Computed values

Crystal; Symmetry; Case; Functional; Remark; Result
CuHgInTe3; Cm; -; SCAN+rVV10; -; theoretical electronic band gap 0.00 eV
ordered Sc0.5In0.25Al0.25N; Pm; -; DFT (PBEsol); doubtful; hole effective mass m_h* harmonically averaged over directions 0.993 m_e
Ag2PbCl4; C2/m; on the lattice of Ag2PbBr4; HSE06 hybrid DFT; -; theoretical electronic band gap 3.93 eV
Cs2CaMgF6; Fm-3m; -; DFT (PBEsol); doubtful; hole effective mass m_h* harmonically averaged over directions 1.810 m_e